[DFT (PBEsol)] CoVAs, thin (110)-oriented layer, thickness ≈ 8 Å, indices referred to the ordered cell: largest single-site spin moment (m_max) = 0.000 μB